Computed values

Compound	Symmetry	Method	Energy difference ΔE with respect to the P63/mmc phase [meV per atom]
SnBa	#123	RPA@r²SCAN	-91.91